Calculated properties

Cd<sub>5</sub>Pd<sub>5</sub>Sr<sub>2</sub> (P-6m2, no. 187), +2.4% biaxial strain in the (0001) plane, other dimensions held; GGA-PBE; mean distance to the nearest neighbour 2.912 Å; shortest distance from Pd to its first shell of neighbours 2.778 Å; longest distance from Pd to its first shell of neighbours 3.058 Å